Calculated properties

[PBE0-D3(BJ)//ωB97X-D3(BJ)] gas-phase dissociative ionization e⁻ + S(NHMe)(NEtMe) → S(NEtMe) + NHMe⁺ (rearranged) + 2 e⁻ (remark: not checked against measurements): thermochemical onset at 0 K = 8.26 eV
[PBE0-D3(BJ)//ωB97X-D3(BJ)] gas-phase dissociative ionization e⁻ + Mo(C2Me2)(CO)5 → Mo(C2Me2)(CO)4⁺ + CO + 2 e⁻, C2Me2: 2-butyne (remark: not checked against measurements): thermochemical onset at 0 K = 8.31 eV